Computed values

When substitutional Se on the O site (site 1 of 2) in MgY₂HfO₆ (magnesium yttrium hafnium oxide) (No. 146) (sublattice concentration 1/24) is calculated with rMS-RPBEl (remark: doubtful: it includes the strain energy of another functional's geometry), the substitution energy is 5.08 eV.